Q: What does HSE give for a nearest-neighbor V_O–La_Hf pair in polar orthorhombic hafnia (space group #29) (charge 0, spin 1/2, on the O site with 3 Hf at a mean 2.10 Å, about C1 symmetry, nucleus: Hf with 6 O at 2.04 to 2.20 Å, with the most spin) (remark: the electron may be partly the host's own)?
A: The Voronoi spin population of the atom is 0.265 electrons, the integrated s spin density inside the atomic PAW sphere is 0.005 electrons, the p-projected spin magnetization within the atom's PAW sphere is 0.007 electrons and the d contribution to the site's PAW-sphere spin magnetisation is 0.118 electrons.

Task: estimate the r2SCAN on r2SCAN+rVV10 geometries result for a surface O atom (bonded to Si, and to Ga of the adsorbate; 0.3 Å below the adsorbate-free surface's top heavy atom) beside the adsorbed product of the step O-GaEt2* → O-GaHEt* + CH2=CH2 (earlier: GaEt3 binds at O-H and loses Et as C2H6) on α-cristobalite SiO₂(101) slab with single (Q3) silanols at a coverage of 4.9 nm⁻² (coverage 0.61 per nm²) (remark: the product may have lower forms).
Answer: net Bader charge of the oxygen atom in the ground state -1.50 e and Bader charge of O with the core hole (hole charge included) -0.84 e

Q: What does rev-vdW-DF2 give for the band of the bend of CH bonded to two C and Ru (mixed with the wag of CH2 bonded to two C; the 3rd highest in wavenumber of 7 such; one mode per cell) at the reacting site after the step Ru(chd)(CO)3 → Ru(chd)(CO)2* + CO (chd = 1,3-cyclohexadiene) on hydroxylated alpha-Al₂O₃ (0001) carrying 15.3 × 10¹⁴ bridging OH/cm² (1.4 nm² cell) (remark: not checked against measurements; the product may have lower forms)?
A: The IR band intensity per simulation cell (electric field along the surface normal) is 0.7 km/mol.